{"compound": "triclinic Li4MnO12VW2", "space_group": "P1, No. 1", "method": "r2SCAN+U", "sizes of spin moments (with spin-orbit coupling, Mn) [μB]": 3.31}
{"compound": "tetragonal Ge3Ir4VY2", "space_group": "P-4m2, No. 115", "method": "r2SCAN meta-GGA", "sizes of spin moments (with spin-orbit coupling, V) [μB]": 0.97}
{"compound": "NaEu2Te3", "space_group": "C2/c", "method": "r2SCAN+rVV10", "sizes of spin moments (with spin-orbit coupling, Eu) [μB]": 6.62, "net spin moment (with spin-orbit coupling) [μB per formula unit]": 13.02}
{"compound": "rhombohedral O8PuRb4Y3", "space_group": "R-3m, No. 166", "method": "r2SCAN+U", "sizes of spin moments (with spin-orbit coupling, Pu) [μB]": 4.23, "net spin moment (with spin-orbit coupling) [μB per formula unit]": 4.85}